Relaxed structures from a DFT study of Al(CH3CH(CH2)CH3)3 adsorbed on Al/Ni-terminated NiAl(110) precovered with 1.2 acac per nm²

They can include metastable forms and reference structures, such as a clean host or a free molecule. Learned potentials proposed many of the starting structures, and made any amorphous part.

A slab (Al57C22H41Ni56O4), relaxed in rev-vdW-DF2 with the first 56 atoms held:
180
Lattice="14.112 0 0 -4.704 11.6418 0 0 0 27.5" pbc="T T F"
Ni 0 0 6
Ni 7.056 0 6
Al 4.704 0.832 6
Al 11.76 0.832 6
Ni 2.352 1.663 6
Ni 9.408 1.663 6
Al 0 2.495 6
Al 7.056 2.495 6
Ni 4.704 3.326 6
Ni 11.76 3.326 6
Al 2.352 4.158 6
Al 9.408 4.158 6
Ni 0 4.989 6
Ni 7.056 4.989 6
Al -2.352 5.821 6
Al 4.704 5.821 6
Ni 2.352 6.652 6
Ni 9.408 6.652 6
Al 0 7.484 6
Al 7.056 7.484 6
Ni -2.352 8.316 6
Ni 4.704 8.316 6
Al 2.352 9.147 6
Al 9.408 9.147 6
Ni 0 9.979 6
Ni 7.056 9.979 6
Al -2.352 10.81 6
Al 4.704 10.81 6
Ni 3.528 0 8.037
Ni 10.584 0 8.037
Al 1.176 0.832 8.037
Al 8.232 0.832 8.037
Ni 5.88 1.663 8.037
Ni 12.936 1.663 8.037
Al 3.528 2.495 8.037
Al 10.584 2.495 8.037
Ni 1.176 3.326 8.037
Ni 8.232 3.326 8.037
Al -1.176 4.158 8.037
Al 5.88 4.158 8.037
Ni 3.528 4.989 8.037
Ni 10.584 4.989 8.037
Al 1.176 5.821 8.037
Al 8.232 5.821 8.037
Ni -1.176 6.652 8.037
Ni 5.88 6.652 8.037
Al 3.528 7.484 8.037
Al 10.584 7.484 8.037
Ni 1.176 8.316 8.037
Ni 8.232 8.316 8.037
Al -1.176 9.147 8.037
Al 5.88 9.147 8.037
Ni -3.528 9.979 8.037
Ni 3.528 9.979 8.037
Al 1.176 10.81 8.037
Al 8.232 10.81 8.037
Ni 7.075 0.023 10.024
Al 4.734 0.859 10.031
Ni 4.718 3.331 10.018
Ni 7.073 4.99 10.028
Al 4.715 5.83 10.049
Al 11.735 5.796 10.036
Ni 9.394 6.629 10.041
Al 9.379 9.123 10.034
Al 2.372 9.175 10.029
Ni 7.046 9.977 10.023
Al 4.712 10.817 10.049
Ni 0.014 -0.001 10.099
Al 11.754 0.818 10.057
Ni 2.337 1.648 10.083
Ni 9.405 1.669 10.05
Al -0.017 2.496 10.055
Al 7.068 2.509 10.084
Ni 11.735 3.307 10.053
Al 9.4 4.147 10.064
Al 2.354 4.164 10.056
Ni 0.003 4.989 10.056
Ni 2.369 6.668 10.148
Al 0.006 7.471 10.077
Al 7.053 7.487 10.05
Ni -2.357 8.314 10.081
Ni 4.694 8.311 10.079
Ni -0.011 9.991 10.068
Al -2.353 10.806 10.124
Ni 3.672 0.106 11.927
Ni 3.553 5.024 11.941
Ni -1.25 6.585 11.933
Ni 1.262 8.371 11.91
Ni -3.666 9.873 11.935
Ni 10.56 0.005 11.987
Ni 12.901 1.65 11.977
Ni 5.879 1.699 12.002
Ni 1.161 3.334 11.955
Ni 10.561 4.956 11.993
Ni 5.894 6.668 11.958
Ni 8.204 8.287 11.993
Ni 3.554 10 11.96
Ni 8.266 3.353 12.055
Al 8.234 0.847 12.192
Al 10.566 2.478 12.241
Al 3.524 2.567 12.157
Al -1.189 4.127 12.182
Al 5.886 4.192 12.155
Al 8.213 5.809 12.213
Al 10.545 7.426 12.172
Al -1.108 9.057 12.187
Al 5.891 9.162 12.185
Al 1.243 10.832 12.167
Al 8.167 10.794 12.173
Al 1.13 0.893 12.265
Al 1.134 5.822 12.319
Al 3.563 7.511 12.467
O 1.631 0.082 13.832
O -1.467 9.607 13.862
H 5.872 2.04 14.134
O 1.317 6.14 14.101
O 3.718 7.571 14.291
H 11.35 2.488 14.602
Al 8.83 3.61 14.694
H 7.496 5.876 14.789
H 10.089 6.566 14.942
H 8.17 8.186 14.898
H 8 1.19 15.073
C -1.647 9.576 15.135
C -3.16 11.545 15.111
C 6.078 2.128 15.236
H 0.579 3.896 15.221
H 5.723 4.289 15.162
H -0.271 0.996 15.341
C 10.74 3.129 15.271
H 11.279 4.099 15.273
C 1.606 5.745 15.292
C 7.592 2.165 15.406
C 8.294 5.442 15.426
C 3.699 7.099 15.483
H -1.285 7.514 15.496
H 1.203 11.608 15.485
H 4.285 3.331 15.579
H 4.363 0.837 15.67
C 5.378 3.398 15.713
H 0.138 8.548 15.686
C 9.328 6.535 15.753
C 8.69 7.927 15.836
C -2.472 10.515 15.766
C 0.686 0.861 15.871
C 5.446 0.889 15.876
H 1.181 1.846 15.887
C 0.662 4.76 15.904
C -0.945 8.489 15.888
H 11.566 0.549 16.017
H 9.797 0.625 15.998
H -0.35 5.196 15.959
C 2.724 6.216 15.985
H 5.768 7.099 15.96
H 9.444 8.71 16.025
H 4.949 8.629 16.297
H 7.76 5.177 16.366
C 4.835 7.536 16.358
H 7.815 2.21 16.497
C 10.688 0.943 16.557
C 10.78 2.469 16.673
H 7.952 7.96 16.657
H 5.58 3.576 16.785
H -2.59 10.442 16.846
H 0.503 0.536 16.902
H 12.942 2.556 16.895
H 0.971 4.429 16.903
H 5.588 0.898 16.971
H 10.532 5.239 17.044
H 2.857 5.869 17.009
H -1.127 8.539 16.968
C 10.059 6.229 17.063
H 9.914 2.813 17.274
H 10.838 6.979 17.276
H 4.712 7.227 17.402
H 10.658 0.466 17.55
C 12.043 2.849 17.457
H 12.1 3.934 17.634
H 9.345 6.241 17.904
H 12.073 2.345 18.438

A slab (Al57C22H41Ni56O4), relaxed in rev-vdW-DF2 with the first 56 atoms held:
180
Lattice="14.112 0 0 -4.704 11.6418 0 0 0 27.5" pbc="T T F"
Ni 0 0 6
Ni 7.056 0 6
Al 4.704 0.832 6
Al 11.76 0.832 6
Ni 2.352 1.663 6
Ni 9.408 1.663 6
Al 0 2.495 6
Al 7.056 2.495 6
Ni 4.704 3.326 6
Ni 11.76 3.326 6
Al 2.352 4.158 6
Al 9.408 4.158 6
Ni 0 4.989 6
Ni 7.056 4.989 6
Al -2.352 5.821 6
Al 4.704 5.821 6
Ni 2.352 6.652 6
Ni 9.408 6.652 6
Al 0 7.484 6
Al 7.056 7.484 6
Ni -2.352 8.316 6
Ni 4.704 8.316 6
Al 2.352 9.147 6
Al 9.408 9.147 6
Ni 0 9.979 6
Ni 7.056 9.979 6
Al -2.352 10.81 6
Al 4.704 10.81 6
Ni 3.528 0 8.037
Ni 10.584 0 8.037
Al 1.176 0.832 8.037
Al 8.232 0.832 8.037
Ni 5.88 1.663 8.037
Ni 12.936 1.663 8.037
Al 3.528 2.495 8.037
Al 10.584 2.495 8.037
Ni 1.176 3.326 8.037
Ni 8.232 3.326 8.037
Al -1.176 4.158 8.037
Al 5.88 4.158 8.037
Ni 3.528 4.989 8.037
Ni 10.584 4.989 8.037
Al 1.176 5.821 8.037
Al 8.232 5.821 8.037
Ni -1.176 6.652 8.037
Ni 5.88 6.652 8.037
Al 3.528 7.484 8.037
Al 10.584 7.484 8.037
Ni 1.176 8.316 8.037
Ni 8.232 8.316 8.037
Al -1.176 9.147 8.037
Al 5.88 9.147 8.037
Ni -3.528 9.979 8.037
Ni 3.528 9.979 8.037
Al 1.176 10.81 8.037
Al 8.232 10.81 8.037
Ni 7.04 0.008 10.029
Al 11.754 0.85 10.042
Ni 2.352 1.649 10.027
Ni 9.383 1.691 10.044
Al 0.009 2.505 10.024
Ni 4.711 3.314 10.037
Al 9.397 4.134 10.048
Ni 0.041 5.004 10.045
Ni 7.069 4.965 10.041
Al 4.715 5.811 10.047
Ni 9.431 6.63 10.038
Al 0.017 7.499 10.021
Ni 0.005 10 9.995
Al 4.681 10.8 10.008
Al 4.694 0.833 10.064
Al 7.041 2.486 10.072
Ni 11.737 3.303 10.067
Al 2.363 4.152 10.057
Al -2.335 5.804 10.052
Al 7.087 7.489 10.081
Ni 4.717 8.292 10.098
Al 2.367 9.147 10.052
Al 9.405 9.141 10.117
Ni 7.038 9.987 10.056
Al -2.369 10.785 10.11
Ni -4.691 11.619 10.072
Ni 2.38 6.655 10.159
Ni -2.4 8.293 10.159
Ni 10.466 0.081 11.851
Ni 12.961 1.714 11.939
Ni 10.6 4.882 11.926
Ni -1.083 6.65 11.909
Ni 5.871 6.635 11.948
Ni 1.205 8.299 11.93
Ni 3.552 0.012 11.99
Ni 5.846 1.641 12.006
Ni 1.173 3.325 11.951
Ni 8.239 3.284 12.05
Ni 3.549 4.979 11.953
Ni 3.553 9.989 11.959
Al -1.156 4.179 12.134
Ni 8.445 8.044 12.061
Al -1.106 9.16 12.105
Al 8.144 10.933 12.108
Al 8.193 0.819 12.163
Al 1.196 0.875 12.159
Al 3.509 2.507 12.188
Al 5.883 4.153 12.183
Al 8.243 5.708 12.167
Al 5.913 9.182 12.203
Ni -3.598 10.029 12.173
Al 1.185 10.771 12.173
Al 10.699 7.266 12.41
Al 1.206 5.789 12.462
Al 3.577 7.488 12.463
Al 10.584 2.443 12.61
O 7.26 9.868 13.399
C 8.292 8.904 13.829
C 9.534 9.712 14.062
H 5.909 1.466 14.167
O -3.142 7.794 14.154
H 12.451 1.012 14.339
O 1.143 5.866 14.292
O 3.491 7.477 14.293
C -3.345 9.095 14.365
Al 8.509 3.148 14.475
H 9.373 10.672 14.581
C 10.956 2.539 14.694
H 11.523 3.49 14.689
H 9.689 5.328 14.869
H 7.948 5.535 14.947
H 6.879 7.632 14.876
H 5.638 11.478 14.915
H -1.313 9.509 14.988
C 7.807 8.194 15.069
H 8.097 0.685 15.155
C 11.848 1.383 15.197
C 6.105 1.511 15.274
H -1.274 6.582 15.275
C 0.847 6.592 15.311
C 2.92 8.007 15.319
C -2.347 9.761 15.268
H 3.815 9.923 15.26
H -2.463 10.853 15.27
H 5.682 3.663 15.368
C 8.778 4.925 15.358
H 8.574 7.496 15.419
H 1.32 10.972 15.383
C 7.62 1.638 15.457
H 4.25 2.625 15.538
H 10.235 2.696 15.527
H 4.463 0.132 15.688
C 10.995 0.228 15.711
C 5.319 2.712 15.795
C 1.663 7.622 15.807
C 5.55 0.208 15.853
H -0.614 2.652 15.851
H 7.617 8.935 15.87
C -0.464 6.285 15.969
C 3.693 9.1 15.99
H -0.555 5.199 16.121
H 6.919 11.039 16.068
H 4.708 8.743 16.227
C 12.841 1.867 16.258
H -2.512 9.382 16.293
H 10.358 0.56 16.549
H 7.856 1.756 16.535
H 13.481 1.037 16.604
H 1.306 8.143 16.695
H 5.739 0.155 16.939
H 5.397 2.791 16.891
C 8.861 5.195 16.873
H -0.598 6.811 16.922
H 3.208 9.484 16.895
H 9.105 6.27 17.005
H 12.316 2.277 17.137
H 10.952 4.577 17.069
H 6.708 5.506 17.094
H 9.777 3.333 17.568
H 7.265 3.887 17.572
C 9.983 4.417 17.567
C 7.528 4.955 17.583
H 10.084 4.731 18.618
H 7.577 5.278 18.635

A slab (Al57C22H41Ni56O4), relaxed in rev-vdW-DF2 with the first 56 atoms held:
180
Lattice="14.112 0 0 -4.704 11.6418 0 0 0 27.5" pbc="T T F"
Ni 0 0 6
Ni 7.056 0 6
Al 4.704 0.832 6
Al 11.76 0.832 6
Ni 2.352 1.663 6
Ni 9.408 1.663 6
Al 0 2.495 6
Al 7.056 2.495 6
Ni 4.704 3.326 6
Ni 11.76 3.326 6
Al 2.352 4.158 6
Al 9.408 4.158 6
Ni 0 4.989 6
Ni 7.056 4.989 6
Al -2.352 5.821 6
Al 4.704 5.821 6
Ni 2.352 6.652 6
Ni 9.408 6.652 6
Al 0 7.484 6
Al 7.056 7.484 6
Ni -2.352 8.316 6
Ni 4.704 8.316 6
Al 2.352 9.147 6
Al 9.408 9.147 6
Ni 0 9.979 6
Ni 7.056 9.979 6
Al -2.352 10.81 6
Al 4.704 10.81 6
Ni 3.528 0 8.037
Ni 10.584 0 8.037
Al 1.176 0.832 8.037
Al 8.232 0.832 8.037
Ni 5.88 1.663 8.037
Ni 12.936 1.663 8.037
Al 3.528 2.495 8.037
Al 10.584 2.495 8.037
Ni 1.176 3.326 8.037
Ni 8.232 3.326 8.037
Al -1.176 4.158 8.037
Al 5.88 4.158 8.037
Ni 3.528 4.989 8.037
Ni 10.584 4.989 8.037
Al 1.176 5.821 8.037
Al 8.232 5.821 8.037
Ni -1.176 6.652 8.037
Ni 5.88 6.652 8.037
Al 3.528 7.484 8.037
Al 10.584 7.484 8.037
Ni 1.176 8.316 8.037
Ni 8.232 8.316 8.037
Al -1.176 9.147 8.037
Al 5.88 9.147 8.037
Ni -3.528 9.979 8.037
Ni 3.528 9.979 8.037
Al 1.176 10.81 8.037
Al 8.232 10.81 8.037
Ni 7.04 0.009 10.029
Al 11.754 0.85 10.041
Ni 2.353 1.65 10.027
Ni 9.384 1.691 10.044
Al 0.01 2.505 10.025
Ni 4.711 3.314 10.037
Al 9.397 4.134 10.049
Ni 0.042 5.005 10.044
Ni 7.069 4.965 10.041
Al 4.715 5.811 10.047
Ni 9.431 6.631 10.037
Al 0.017 7.5 10.022
Ni 0.005 10 9.994
Al 4.681 10.8 10.007
Al 4.695 0.834 10.064
Al 7.042 2.487 10.072
Ni 11.737 3.304 10.069
Al 2.364 4.153 10.058
Al -2.334 5.805 10.051
Al 7.088 7.489 10.081
Ni 4.717 8.292 10.1
Al 2.367 9.147 10.051
Al 9.406 9.142 10.116
Ni 7.038 9.987 10.056
Al -2.369 10.785 10.109
Ni -4.69 11.619 10.072
Ni 2.381 6.655 10.16
Ni -2.4 8.293 10.158
Ni 10.467 0.081 11.851
Ni 12.963 1.713 11.939
Ni 10.601 4.885 11.925
Ni -1.083 6.649 11.909
Ni 5.872 6.634 11.948
Ni 1.207 8.301 11.93
Ni 3.553 0.012 11.99
Ni 5.847 1.64 12.006
Ni 1.174 3.326 11.953
Ni 3.552 4.981 11.954
Ni 3.553 9.99 11.958
Ni 8.239 3.284 12.05
Al -1.153 4.18 12.133
Ni 8.448 8.044 12.059
Al -1.105 9.16 12.105
Al 8.144 10.932 12.107
Al 8.195 0.819 12.163
Al 1.198 0.875 12.159
Al 3.511 2.508 12.19
Al 5.884 4.152 12.185
Al 8.244 5.708 12.167
Al 5.915 9.183 12.202
Ni -3.597 10.029 12.171
Al 1.186 10.771 12.173
Al 10.7 7.267 12.411
Al 1.207 5.789 12.458
Al 3.578 7.488 12.466
Al 10.585 2.445 12.602
O 7.262 9.867 13.4
C 8.294 8.903 13.827
C 9.536 9.711 14.063
H 5.929 1.433 14.176
O -3.14 7.794 14.155
H 12.477 1.049 14.314
O 1.177 5.899 14.285
O 3.526 7.513 14.296
C -3.343 9.095 14.366
Al 8.521 3.135 14.476
H 9.374 10.671 14.581
C 10.965 2.557 14.684
H 11.514 3.518 14.674
H 9.632 5.353 14.863
H 6.879 7.629 14.868
H 5.692 11.49 14.937
H 7.885 5.494 14.986
H -1.311 9.51 14.986
H 8.13 0.659 15.132
C 7.809 8.188 15.064
C 11.884 1.419 15.18
H -1.246 6.604 15.249
C 6.135 1.476 15.281
C 0.876 6.62 15.306
C 2.96 8.019 15.336
C -2.345 9.762 15.268
H 3.879 9.925 15.331
H -2.462 10.854 15.27
C 7.653 1.607 15.449
H 5.707 3.626 15.38
C 8.748 4.912 15.37
H 8.574 7.483 15.407
H 1.359 10.936 15.387
H 10.249 2.701 15.524
H 4.28 2.583 15.565
H 4.503 0.091 15.71
C 11.058 0.255 15.718
H -0.584 2.715 15.79
C 5.351 2.674 15.811
C 1.699 7.637 15.816
C 5.591 0.171 15.863
H 7.622 8.924 15.87
C -0.441 6.318 15.953
C 3.747 9.085 16.036
H -0.532 5.233 16.118
H 7.001 11.078 16.069
C 12.889 1.926 16.218
H 4.756 8.708 16.265
H -2.508 9.381 16.294
H 7.899 1.715 16.526
H 10.432 0.583 16.566
H 13.547 1.109 16.56
H 1.345 8.148 16.711
H 5.792 0.116 16.947
H 5.44 2.753 16.906
C 8.862 5.177 16.886
H -0.585 6.853 16.9
H 10.987 4.665 17.007
H 9.05 6.263 17.017
H 3.265 9.448 16.951
H 12.376 2.338 17.103
H 6.704 5.375 17.179
C 10.046 4.459 17.539
H 9.894 3.366 17.55
H 7.359 3.782 17.622
C 7.567 4.863 17.635
H 10.168 4.782 18.585
H 7.634 5.179 18.688

A slab (Al57C22H41Ni56O4), relaxed in rev-vdW-DF2 with the first 56 atoms held:
180
Lattice="14.112 0 0 -4.704 11.6418 0 0 0 27.5" pbc="T T F"
Ni 0 0 6
Ni 7.056 0 6
Al 4.704 0.832 6
Al 11.76 0.832 6
Ni 2.352 1.663 6
Ni 9.408 1.663 6
Al 0 2.495 6
Al 7.056 2.495 6
Ni 4.704 3.326 6
Ni 11.76 3.326 6
Al 2.352 4.158 6
Al 9.408 4.158 6
Ni 0 4.989 6
Ni 7.056 4.989 6
Al -2.352 5.821 6
Al 4.704 5.821 6
Ni 2.352 6.652 6
Ni 9.408 6.652 6
Al 0 7.484 6
Al 7.056 7.484 6
Ni -2.352 8.316 6
Ni 4.704 8.316 6
Al 2.352 9.147 6
Al 9.408 9.147 6
Ni 0 9.979 6
Ni 7.056 9.979 6
Al -2.352 10.81 6
Al 4.704 10.81 6
Ni 3.528 0 8.037
Ni 10.584 0 8.037
Al 1.176 0.832 8.037
Al 8.232 0.832 8.037
Ni 5.88 1.663 8.037
Ni 12.936 1.663 8.037
Al 3.528 2.495 8.037
Al 10.584 2.495 8.037
Ni 1.176 3.326 8.037
Ni 8.232 3.326 8.037
Al -1.176 4.158 8.037
Al 5.88 4.158 8.037
Ni 3.528 4.989 8.037
Ni 10.584 4.989 8.037
Al 1.176 5.821 8.037
Al 8.232 5.821 8.037
Ni -1.176 6.652 8.037
Ni 5.88 6.652 8.037
Al 3.528 7.484 8.037
Al 10.584 7.484 8.037
Ni 1.176 8.316 8.037
Ni 8.232 8.316 8.037
Al -1.176 9.147 8.037
Al 5.88 9.147 8.037
Ni -3.528 9.979 8.037
Ni 3.528 9.979 8.037
Al 1.176 10.81 8.037
Al 8.232 10.81 8.037
Ni 7.072 0.023 10.038
Al 4.728 0.837 10.047
Al 11.765 0.832 10.041
Ni 9.411 1.689 10.045
Ni 11.734 3.325 10.038
Ni -0.026 5.013 10.029
Al 11.711 5.806 10.044
Ni 9.385 6.638 10.031
Al 7.044 7.498 10.042
Ni -2.362 8.292 10
Ni 4.711 8.315 10
Al 2.375 9.157 10.031
Al 9.4 9.159 10.049
Ni 0.026 9.975 9.994
Al -2.357 10.8 10.023
Al 4.705 10.811 10.041
Ni 2.356 1.652 10.123
Al 0.019 2.515 10.07
Al 7.068 2.523 10.067
Ni 4.675 3.343 10.086
Al 2.344 4.159 10.109
Al 9.388 4.16 10.06
Ni 7.045 5.009 10.051
Al 4.672 5.817 10.101
Al -0.009 7.497 10.076
Ni 7.081 10.005 10.112
Ni 0.02 0.03 10.228
Ni 2.308 6.618 10.172
Ni 10.567 0.027 11.929
Ni 12.893 1.686 11.921
Ni -1.319 6.677 11.927
Ni 8.216 8.33 11.942
Ni 1.23 8.419 11.936
Ni -3.495 9.929 11.921
Ni -1.136 11.523 11.876
Ni 5.949 1.675 11.979
Ni 8.277 3.379 12.047
Ni 0.991 3.615 12.04
Ni 10.474 4.973 12.034
Ni 5.903 6.694 11.981
Ni 3.536 10.013 11.978
Ni 3.511 4.955 12.144
Al 3.568 7.537 12.104
Al 8.252 0.843 12.185
Al 3.653 2.381 12.177
Al -1.293 4.22 12.155
Al 5.902 4.176 12.164
Al 8.193 5.867 12.208
Al 10.524 7.497 12.17
Al -1.156 9.112 12.153
Al 5.85 9.161 12.167
Al 1.194 10.847 12.204
Al 10.578 2.49 12.302
Al 1.265 0.899 12.383
Al 0.964 5.999 12.37
Al 8.254 10.865 12.497
O 2.359 2.047 13.506
C 1.739 3.341 13.841
O -4.257 11.557 13.831
C 2.872 4.292 14.083
O 1.441 6.195 14.134
O 7.554 10.235 14.129
H 11.411 1.785 14.236
C 2.617 5.643 14.394
H 3.737 3.858 14.601
Al 9.574 4 14.593
H -1.765 11.032 14.658
H 0.045 2.419 14.844
H 7.565 2.366 14.795
H 6.152 4.454 14.788
C 11.043 2.561 14.944
H -1.837 5.594 14.86
H -2.457 8.022 14.944
C 0.813 3.183 15.03
H 9.73 6.57 15.005
H 3.507 7.515 14.989
C -3.865 10.972 14.954
H 11.922 3.225 15.056
H 0.305 4.137 15.234
H 4.567 6.081 15.224
C 8.097 9.771 15.211
C 3.535 6.449 15.264
H 5.672 11.525 15.3
C 7.856 3.258 15.379
H 6.912 8.027 15.372
C 10.199 5.707 15.516
C -2.5 11.275 15.454
H 2.322 0.711 15.643
H 8.914 0.84 15.584
C 9.405 10.08 15.61
H 5.269 2.291 15.652
C 6.586 4.037 15.728
C -2.41 5.979 15.73
C -2.095 7.475 15.831
H 1.392 2.903 15.933
H -1.01 7.654 15.918
C 9.888 0.567 16.012
C 7.229 8.865 16.017
H 12.666 0.709 16.214
H 7.528 5.951 16.186
C 10.777 1.789 16.26
H 8.248 2.863 16.341
H 3.167 6.376 16.305
H 6.313 9.4 16.314
C 5.54 3.1 16.35
H -2.267 10.702 16.358
H 9.711 5.669 16.512
H 9.775 9.621 16.526
H 4.621 3.636 16.643
C 6.873 5.211 16.664
H -2.591 7.908 16.718
C 12.097 1.347 16.908
H 7.737 8.475 16.907
H 9.7 0.019 16.95
H 10.263 2.455 16.982
H 11.984 4.208 16.998
C -1.895 5.281 16.993
H 5.949 5.72 16.982
H -0.805 5.397 17.101
H 12.734 2.205 17.168
H 5.953 2.629 17.258
H 7.384 4.853 17.575
H 11.914 0.768 17.829
H 11.742 5.724 17.886

A slab (Al57C22H41Ni56O4), relaxed in rev-vdW-DF2 with the first 56 atoms held:
180
Lattice="14.112 0 0 -4.704 11.6418 0 0 0 27.5" pbc="T T F"
Ni 0 0 6
Ni 7.056 0 6
Al 4.704 0.832 6
Al 11.76 0.832 6
Ni 2.352 1.663 6
Ni 9.408 1.663 6
Al 0 2.495 6
Al 7.056 2.495 6
Ni 4.704 3.326 6
Ni 11.76 3.326 6
Al 2.352 4.158 6
Al 9.408 4.158 6
Ni 0 4.989 6
Ni 7.056 4.989 6
Al -2.352 5.821 6
Al 4.704 5.821 6
Ni 2.352 6.652 6
Ni 9.408 6.652 6
Al 0 7.484 6
Al 7.056 7.484 6
Ni -2.352 8.316 6
Ni 4.704 8.316 6
Al 2.352 9.147 6
Al 9.408 9.147 6
Ni 0 9.979 6
Ni 7.056 9.979 6
Al -2.352 10.81 6
Al 4.704 10.81 6
Ni 3.528 0 8.037
Ni 10.584 0 8.037
Al 1.176 0.832 8.037
Al 8.232 0.832 8.037
Ni 5.88 1.663 8.037
Ni 12.936 1.663 8.037
Al 3.528 2.495 8.037
Al 10.584 2.495 8.037
Ni 1.176 3.326 8.037
Ni 8.232 3.326 8.037
Al -1.176 4.158 8.037
Al 5.88 4.158 8.037
Ni 3.528 4.989 8.037
Ni 10.584 4.989 8.037
Al 1.176 5.821 8.037
Al 8.232 5.821 8.037
Ni -1.176 6.652 8.037
Ni 5.88 6.652 8.037
Al 3.528 7.484 8.037
Al 10.584 7.484 8.037
Ni 1.176 8.316 8.037
Ni 8.232 8.316 8.037
Al -1.176 9.147 8.037
Al 5.88 9.147 8.037
Ni -3.528 9.979 8.037
Ni 3.528 9.979 8.037
Al 1.176 10.81 8.037
Al 8.232 10.81 8.037
Ni 2.373 1.67 10.03
Ni 4.695 3.322 10.029
Al 9.42 4.156 10.044
Ni 0.016 4.999 10.019
Ni 7.063 5 10.049
Al -2.339 5.824 10.048
Ni 2.355 6.654 10.044
Al 0.003 7.491 10.046
Al 7.042 7.48 10.045
Ni 4.682 8.298 10.019
Al 2.335 9.141 10.046
Ni 0.012 9.987 10.032
Al -2.332 10.822 10.038
Al 4.669 10.778 10.024
Ni 7.065 0.006 10.08
Ni 14.104 0.004 10.086
Al 4.708 0.828 10.052
Al 11.758 0.839 10.12
Al 0.022 2.508 10.07
Al 7.043 2.486 10.053
Ni 11.777 3.297 10.066
Al 2.358 4.161 10.064
Al 4.698 5.804 10.051
Ni 9.402 6.656 10.141
Ni -2.36 8.314 10.082
Al 9.42 9.143 10.057
Ni 7.056 10.019 10.063
Ni 9.389 1.627 10.167
Ni 8.221 3.349 11.909
Ni 10.601 5.015 11.935
Ni 8.208 8.303 11.924
Ni -3.472 10.007 11.94
Ni 5.86 1.645 11.967
Ni 13.043 1.75 12.022
Ni 1.224 3.343 12.002
Ni 3.532 4.989 11.991
Ni 5.853 6.627 11.956
Ni -1.152 6.665 11.955
Ni 1.176 8.294 11.98
Ni 3.473 9.928 11.961
Ni -1.145 11.638 11.983
Ni 5.739 11.569 11.992
Al 5.856 9.104 12.123
Al 1.266 0.848 12.157
Al 3.549 2.5 12.208
Al 10.588 2.563 12.241
Al 5.872 4.136 12.172
Al -1.152 4.197 12.172
Al 1.177 5.815 12.175
Al 3.531 7.47 12.199
Al -1.144 9.155 12.173
Al 8.314 10.72 12.219
Al 1.169 10.79 12.203
Al 8.171 0.79 12.442
Al 8.218 5.797 12.407
Al 10.605 7.502 12.416
O 12.582 0.292 13.523
C 11.178 0.248 13.847
O 8.407 1.164 14.249
O 8.307 5.999 14.233
O 10.636 7.622 14.249
C 10.741 1.611 14.29
H 2.056 7.46 14.632
C 9.416 1.882 14.67
H 6.649 9.868 14.661
H 11.516 2.2 14.801
C 6.224 10.849 14.933
H 1.259 4.612 14.989
H 5.867 6.71 14.986
H 2.722 9.766 14.978
H -0.165 2.441 15.125
H 8.238 3.6 15.125
H 5.146 10.73 15.105
C 7.965 6.759 15.216
H 0.305 9.179 15.201
C 10.061 8.134 15.28
H -3.215 10.077 15.288
H 3.648 7.497 15.372
H -1.244 4.828 15.476
C 9.077 3.036 15.558
C 2.576 7.704 15.583
H 9.934 3.706 15.712
C 8.786 7.765 15.741
C 6.604 6.515 15.79
C 2.381 9.198 15.872
H 6.704 11.177 15.876
C -3.281 9.213 15.976
C 1.446 4.532 16.078
H 6.493 5.452 16.057
C 0.898 9.521 16.066
C 0.024 2.425 16.212
H 2.335 3.87 16.157
H -2.248 8.879 16.155
H 0.727 10.604 16.186
H 0.917 1.801 16.376
H 8.748 2.642 16.535
C -1.026 4.69 16.55
H 8.41 8.3 16.613
H 13.28 1.929 16.7
C 0.239 3.847 16.744
H 6.381 7.145 16.66
Al 1.967 6.286 16.831
H -3.744 9.533 16.917
H 12.205 4.222 17.019
H -0.918 5.698 16.992
H 0.505 9.018 16.97
H 4.27 9.413 16.951
C 3.208 9.685 17.063
H 3.15 10.781 17.161
H 4.326 5.204 17.689
H 0.429 3.772 17.833
H 2.845 9.243 18.005
C 4.303 5.269 18.793
C 2.079 6.487 18.801
H 4.045 7.397 18.842
H 5.349 5.265 19.138
H 3.82 4.349 19.162
H 1.565 7.401 19.151
H 1.563 5.641 19.295
C 3.548 6.511 19.281
C 3.65 6.633 20.804
H 4.698 6.684 21.14
H 3.133 7.537 21.161
H 3.179 5.764 21.291
